RPBE run on SrCa₃Zn₂W₂O₁₂ (space group P1) (remark: doubtful: it includes the strain energy of another functional's geometry) finished: ΔE_mix vs. P21/c Sr₂ZnWO₆ and P21/c Ca₂ZnWO₆ = 6.424 meV/atom